Calculated properties

orthorhombic ordered Ba0.75Ca0.25S in Cmmm by PBEsol => ε∞ (isotropic average) 5.106, zero-frequency electronic refractive index (directional average) 2.260